First-principles data

crystal  space group  system  theory  remark  result
tetragonal NaBaAgHfS4  I-4  -  DFT (PBEsol)  -  directional harmonic mean hole mass ⟨1/m_h*⟩⁻¹ 0.825 m₀; c11 70.64 GPa; c12 44.03 GPa; c13 26.42 GPa; c33 52.19 GPa
SrBa2Te3  P-3m1  -  LDA (VWN)  -  directional harmonic mean hole mass ⟨1/m_h*⟩⁻¹ 0.362 m₀
triclinic C16H11ClO  P1  +0.75% uniaxial deformation along [010]  r²SCAN+D3(BJ)  -  directional harmonic mean hole mass ⟨1/m_h*⟩⁻¹ 2.708 m₀; E_strain 0.007 meV/atom; uniaxial tensile stress (negative in compression) 0.086 GPa
S  P21/c  +2% biaxial strain in the (010) plane, other dimensions held  rev-vdW-DF2  doubtful  directional harmonic mean hole mass ⟨1/m_h*⟩⁻¹ 1.622 m₀